Simulation summary

Crystal & Space group & Case & Method & Remark & Result \\
\hline
m-HfO$_2$(001) between two Ti$_3$AlC(001) contacts & - & Al atom (bonded to 8 Ti at 2.65 to 2.84 Å; in the electrode's outer plane) in a stack & LAK ΔSCF on r2SCAN geometries & atoms' shifts narrowly missed their lab check; one small model of the interface; the stack's own moments are left out; the frozen core made Al's shifts 12% off in test molecules & shift in Al 2p binding energy from its average over the electrode's interior aluminum atoms -0.55 eV \\
wurtzite AlN & P63mc & vacancy of N, charge +3, atom: Al with 3 N at 1.80 to 1.81 Å, 2.3 Å from the defect & PBEsol ΔSCF on r2SCAN geometries & such values missed their lab check, which had only other elements & change in aluminum 2p binding energy from its perfect-crystal value 2.07 eV \\
corundum (aluminum oxide) & - & complex of a Zr atom occupying an Al lattice site and a H interstitial, charge 0, atom: Al with 1 H at 1.79 Å and 6 O at 1.89 to 2.05 Å, 1.8 Å from the defect & HSE06 ΔSCF on r2SCAN geometries & such values missed their lab check, which had only other elements & change in aluminum 2p binding energy from its perfect-crystal value 0.14 eV \\
zinc-blende aluminum arsenide & - & H interstitial, charge +1, atom: Al with 1 H at 1.84 Å and 3 As at 2.40 Å, 1.8 Å from the defect & PBEsol ΔSCF on r2SCAN geometries & such values missed their lab check, which had only other elements & change in aluminum 2p binding energy from its perfect-crystal value 0.74 eV \\
amorphous Al$_2$O$_3$ film on amorphous InGaZnO$_4$ & - & Al atom (bonded to 5 O at 1.75 to 2.15 Å and 1 Cl at 2.26 Å; bonded to the added Cl; 2.9 Å into the amorphous Al2O3 from the interface) at an O vacancy with added Cl (charge +1; 5.2 Å into the amorphous Al2O3 from the interface) in a stack & r2SCAN ΔSCF on HSE06 geometries & atoms' shifts narrowly missed their lab check; one small model of the interface; the frozen core made Al's shifts 12% off in test molecules & core-level shift (CLS) of Al 2p from its mean binding energy inside the pristine (defect-free) amorphous Al$_2$O$_3$ 0.79 eV \\
IGZO & P2/m, no. 10 & complex of an Al atom occupying a Ga lattice site and an O vacancy, Ga and Zn ordered in rows, charge +2, on the O site with 1 Ga at 1.94 Å and 3 In at 2.21 to 2.23 Å, atom: Al with 4 O at 1.73 to 1.81 Å, part of the defect & r2SCAN ΔSCF & such values missed their lab check, which had only other elements & Al 2p BE shift referenced to the aluminum-on-gallium defect with charge 0 0.36 eV; initial-state contribution to the Al 2p core-level shift relative to substitutional Al on the Ga site in charge state 0 0.30 eV; final-state component of the Al 2p CLS (vs. Al_Ga with q = 0) 0.06 eV \\
amorphous HfO$_2$ film on amorphous Al$_2$O$_3$ & - & Al atom (bonded to 3 O at 1.81 to 1.86 Å and 1 Hf at 2.99 Å; 1.6 Å from the defect's centre; 0.2 Å into the amorphous HfO2 from the interface) at an O vacancy (charge -1; spin moment 1 μB; 1.7 Å into the amorphous HfO2 from the interface) in a stack & r2SCAN ΔSCF on HSE06 geometries & atoms' shifts narrowly missed their lab check; one small model of the interface; the mean of any spin-split line; includes a wider rearrangement of the stack; the frozen core made Al's shifts 12% off in test molecules & defect-induced shift in the Al 2p binding energy of the same atom -1.87 eV \\
Al$_2$O$_3$/GaAs(001) stack (As-terminated substrate) & - & Al atom (bonded to 4 O at 1.74 to 1.79 Å; 4.3 Å into the amorphous Al2O3 from the interface) in a stack & PBEsol ΔSCF on HSE06 geometries & atoms' shifts narrowly missed their lab check; one small model of the interface; the frozen core made Al's shifts 12% off in test molecules & Al 2p chemical shift from the average binding energy in the bulk-like region of the amorphous Al$_2$O$_3$ -0.59 eV; initial-state contribution to the Al 2p core-level shift relative to the mean line inside the amorphous Al$_2$O$_3$ -0.54 eV; total minus initial-state Al 2p core-level shift (both relative to the mean line inside the amorphous Al$_2$O$_3$) -0.05 eV \\
amorphous Al2O3 on amorphous In3GaZn2O8 & - & Al atom (bonded to 5 O at 1.79 to 1.94 Å; 2.3 Å from the defect's centre; 5.5 Å into the amorphous Al2O3 from the interface) at an O vacancy (charge 0; 4.2 Å into the amorphous Al2O3 from the interface) in a stack & r2SCAN ΔSCF on HSE06 geometries & atoms' shifts narrowly missed their lab check; one small model of the interface; the frozen core made Al's shifts 12% off in test molecules & defect-induced shift in the Al 2p binding energy of the same atom -0.26 eV \\
TiN(001)/a-Al$_2$O$_3$/TiN(001) stack & - & Al atom (bonded to 4 O at 1.73 to 1.80 Å; 2.7 Å into the amorphous Al2O3 from the electrode's outer plane) in a stack & LAK ΔSCF on r2SCAN geometries & atoms' shifts narrowly missed their lab check; one small model of the interface; the stack has a lower, rebuilt form; the shift's zero is unsure by a few tenths of an eV; the frozen core made Al's shifts 12% off in test molecules & Al 2p peak shift toward higher binding energy from the average position in a-Al$_2$O$_3$ at 3 to 5.5 Å from the metal surface -0.88 eV \\
Al2O3 on As-terminated In0.5Ga0.5As(001) & - & Al atom (bonded to 4 O at 1.77 to 1.78 Å; 4.5 Å into the amorphous Al2O3 from the interface) in a stack & r2SCAN ΔSCF on HSE06 geometries & atoms' shifts narrowly missed their lab check; one small model of the interface; the alloy is an ordered stand-in; the frozen core made Al's shifts 12% off in test molecules & Al 2p chemical shift from the average binding energy in the bulk-like region of the amorphous Al$_2$O$_3$ 0.17 eV \\
monoclinic hafnia & - & complex of an Al atom occupying a Hf lattice site and a F interstitial, charge -2, on the O site with 3 Hf at 2.04 to 2.14 Å, atom: Al with 5 O at 1.83 to 2.13 Å, part of the defect & HSE06 ΔSCF on r2SCAN geometries & such values missed their lab check, which had only other elements & Al 2p BE shift referenced to the aluminum-on-hafnium defect with charge -1 -0.17 eV \\
rhombohedral LAO & - & Sn atom occupying an Al lattice site, charge +1, atom: Al with 6 O at 1.90 to 1.91 Å, 5.4 Å from the defect & r2SCAN ΔSCF & such values missed their lab check, which had only other elements & change in aluminum 2p binding energy from its perfect-crystal value 0.10 eV; initial-state component of the aluminum 2p XPS chemical shift, referenced to the defect-free host 0.09 eV; screening contribution to the Al 2p binding-energy shift with respect to the pristine crystal 0.01 eV \\
rutile tin dioxide & - & complex of an Al atom occupying a Sn lattice site and a F atom occupying an O lattice site, charge 0, atom: Al with 5 O at 1.83 to 1.93 Å and 1 F at 2.25 Å, part of the defect & r2SCAN ΔSCF & such values missed their lab check, which had only other elements & Al 2p BE shift referenced to the aluminum-on-tin defect with charge -1 0.47 eV; initial-state contribution to the Al 2p core-level shift relative to substitutional Al on the Sn site in charge state -1 0.42 eV; final-state component of the Al 2p CLS (vs. Al_Sn with q = -1) 0.05 eV \\
monoclinic ZrO2 & P21/c & Al on Zr's site next to interstitial H, charge -2, atom: Al with 5 O at 1.86 to 2.04 Å, part of the defect & PBEsol ΔSCF on r2SCAN geometries & such values missed their lab check, which had only other elements & Al 2p BE shift referenced to the aluminum-on-zirconium defect with charge -1 -0.47 eV \\
Al$_2$O$_3$-on-GaN heterostructure with (0001) substrate orientation & - & Al atom (bonded to 4 O at 1.70 to 1.78 Å; 4.8 Å into the amorphous Al2O3 from the interface at the N face (000-1) of GaN) in a stack & PBEsol ΔSCF on HSE06 geometries & atoms' shifts narrowly missed their lab check; one small model of the interface; the glass has partly ordered; the frozen core made Al's shifts 12% off in test molecules & Al 2p chemical shift from the average binding energy in the bulk-like region of the amorphous Al$_2$O$_3$ -0.53 eV; initial-state contribution to the Al 2p core-level shift relative to the mean line inside the amorphous Al$_2$O$_3$ -0.64 eV; total minus initial-state Al 2p core-level shift (both relative to the mean line inside the amorphous Al$_2$O$_3$) 0.11 eV \\
Si2N2O & Cmc21 & Al on Si's site next to interstitial H, charge 0, atom: Al with 1 O at 1.70 Å and 3 N at 1.80 to 1.96 Å, part of the defect & r2SCAN ΔSCF & such values missed their lab check, which had only other elements & Al 2p BE shift referenced to the aluminum-on-silicon defect with charge -1 1.24 eV; initial-state contribution to the Al 2p core-level shift relative to substitutional Al on the Si site in charge state -1 1.22 eV; final-state component of the Al 2p CLS (vs. Al_Si with q = -1) 0.02 eV \\
amorphous Al$_2$O$_3$ film on amorphous SiO$_2$ & - & Al atom (bonded to 4 O at 1.70 to 1.85 Å; 4.4 Å from the defect's centre; 1.2 Å into the amorphous Al2O3 from the interface) at interstitial H (charge +1; 0.4 Å into the amorphous Al2O3 from the interface) in a stack & PBEsol ΔSCF on HSE06 geometries & atoms' shifts narrowly missed their lab check; one small model of the interface; the frozen core made Al's shifts 12% off in test molecules & defect-induced shift in the Al 2p binding energy of the same atom 0.39 eV; initial-state component of the Al 2p CLS vs. the same atom in the defect-free cell 0.40 eV; final-state (screening) contribution to the Al 2p binding energy shift relative to the same atom in the defect-free structure -0.01 eV \\
Al2O3 on Ge(001) & - & Al atom (bonded to 5 O at 1.77 to 2.10 Å; 2.0 Å into the amorphous Al2O3 from the interface) in a stack & r2SCAN ΔSCF on HSE06 geometries & atoms' shifts narrowly missed their lab check; one small model of the interface; the frozen core made Al's shifts 12% off in test molecules & Al 2p chemical shift from the average binding energy in the bulk-like region of the amorphous Al$_2$O$_3$ -0.02 eV \\
α-quartz silica & - & complex of an Al atom occupying a Si lattice site and a H interstitial, charge 0, atom: Al with 4 O at 1.69 to 1.89 Å, part of the defect & HSE06 ΔSCF on r2SCAN geometries & such values missed their lab check, which had only other elements & Al 2p BE shift referenced to the aluminum-on-silicon defect with charge -1 1.78 eV \\
HZO & Pc, no. 7 & complex of an Al atom occupying a Zr lattice site and a H interstitial, polar orthorhombic phase, Hf and Zr in alternate (001) planes, charge -2, atom: Al with 6 O at 1.91 to 2.07 Å, part of the defect & PBEsol ΔSCF on r2SCAN geometries & such values missed their lab check, which had only other elements & Al 2p BE shift referenced to the aluminum-on-hafnium defect with charge -1 -0.09 eV \\